DFT results

According to r2SCAN, W diffusion along the Σ5(310)[001] symmetric tilt GB in bcc Mo (remark: this method missed its lab check) has a W–V pair migration energy along [001] (Mo sites) of 1.57 eV, a W–V pair migration energy along [1-30] (Mo sites) of 1.72 eV, a barrier to tungsten migration by an interstitial or interstitialcy mechanism along [001] of 0.98 eV and a barrier to tungsten migration by an interstitial or interstitialcy mechanism along [1-30] of 1.38 eV.